r²SCAN+D3(BJ)-ATM predicts that BaSr2CaO4 (space group P4/mmm) has a hole effective mass mh* harmonically averaged over directions of 0.844 mₑ and a maximum zone-centre vibrational frequency of the computational cell of 346.9 cm^-1.
PBEsol+U gives Mg2CdZnTe4 (space group P3m1) a hole effective mass mh* harmonically averaged over directions of 0.311 mₑ.
DFT-r2SCAN predicts that CaMgS2 (space group Cmcm) (remark: doubtful) has a hole effective mass mh* harmonically averaged over directions of 0.559 mₑ.
mTASK predicts that Rb4AuI2Cl (space group P2/m) (remark: doubtful) has a hole effective mass mh* harmonically averaged over directions of 3.497 mₑ.